monoclinic HfO2 (P21/c), In on Hf's site next to Lu on Hf's site, net spin 1 μB at charge -1 and 0 μB at charge -2, in a metastable form at charge -1
functional: DD-r²SCAN
remark: one charge is never the lowest (negative U); the pair isn't bound at some charges; the host also self-traps holes; such values missed their lab check
vertical photoionization energy for hole emission from charge state -1: 2.55 eV

bixbyite indium(III) oxide, Mg-vacancy pair (Mg<sub>In</sub>–V<sub>In</sub>), at In sites with 6 O neighbors (average 2.18 Å) and 6 O neighbors (average 2.19 Å), spin moment 4 μB in the +2 charge state and 3 μB in the +1 charge state
functional: hybrid DFT (HSE06)
remark: the same atoms are lower as another defect; the host also self-traps holes; such energies were too low in their lab check
vertical photoionization energy for hole emission from charge state +2: 1.50 eV

hexagonal lanthana (P-3m1), C on the La site, net magnetization 3 μB (q = +4), 2 μB (q = +3), metastable geometry for q = +3
functional: DFT (r2SCAN)
remark: it has rearranged away from the named sites; the same atoms are lower as another defect; the spin is unsure; one charge would lose its carrier to a band; the host also self-traps holes; such energies were too low in their lab check
vertical photoionization energy for hole emission from charge state +4: 0.37 eV